At the DFT-LDA level, the (110) surface of TaNbRu2 (space group P4/mmm) (8.6 Å film) shows an E_vac − E_F of 4.57 eV.
At the DFT (PBE) level, the zircon-type ScPO₄ (110) surface (9.4 Å thin film) shows a valence band maximum below the vacuum level of 7.85 eV.
According to DFT (PBEsol), TiVO4 (space group P-421m) has a length of lattice vector a of 4.558 Å, a cell parameter along the c axis of 5.764 Å, a density of 4.515 g/cm³, a mean distance to the closest neighbouring atom of 1.894 Å and a shortest interatomic distance of 1.868 Å.
According to r2SCAN meta-GGA, v_Al⁰ in Ru₃Al (space group Fm3̄m, No. 225) (Al-rich case, periodic cell with 32 atoms) (remark: doubtful: it includes the strain energy of another functional's geometry) has an energy of formation of 2.67 eV.
At the SevenNet-l3i5 (machine-learned potential) level, Sb_Ge (next to 4 Si) in SnSi₂Ge₃ (space group P3m1, No. 156) (1 of 12 replaced) shows a substitution energy E_sub of 0.49 eV.
According to DFT-LDA, Pd₂Ni₅ (space group C2/m, No. 12) has a length of lattice vector a of 8.347 Å, a b lattice parameter of 2.566 Å, a cell parameter along the c axis of 7.450 Å, a density of 10.57 g/cm³, a mean distance to the closest neighbouring atom of 2.424 Å and a cell angle beta (conventional cell) of 94.37 degrees.
At the r2SCAN meta-GGA level, a vanadium dopant on a Hg site (next to 4 Te) in Hg₃STe₂ (space group P3m1, No. 156) (1 of 12 replaced) shows a length of lattice vector a of 4.475 Å, a cell parameter along the c axis of 11.05 Å, an average distance from the dopant site to its 4 nearest neighbors of 2.696 Å and a lattice volume change on a per-atom basis of -1.242 %.
At the r2SCAN meta-GGA level, Gaᵢ⁰ in AgCuGa₂O₄ (space group P6̄m2, No. 187) (32 atoms per supercell, pure elements as reference) (remark: doubtful: it includes the strain energy of another functional's geometry) shows an energy of formation of 2.75 eV.
According to r2SCAN meta-GGA, a neutral Sb-on-Au antisite in Mn2NiAuSb2 (space group R3m) (24-atom cell) has a N(E) within ~0.4 eV of E_F of 0.320 states/eV per atom, a spin polarization near the Fermi level of 13.49 %, a total magnetization of the cell of 34.96 Bohr magnetons and a maximum local spin moment of 4.089 Bohr magnetons.
At the DFT-LDA level, Ge_Bi (site 2 of 3) in a sheet of In₂SbBi (1 of 6 replaced) (remark: doubtful) shows an E_vac − E_F of 4.94 eV.
According to DFT (PBE), the TiV₃O₈ (010) surface (space group Immm, No. 71) (9.7 Å thin film) has a net magnetization of 0.25 μB/atom.
According to DFT (PBE), a neutral Ta-on-Nb antisite in TaNbC2 (space group P4/mmm) (32-atom cell, from the pure elements) (remark: doubtful: it includes the strain energy of another functional's geometry) has an energy of formation of -0.12 eV.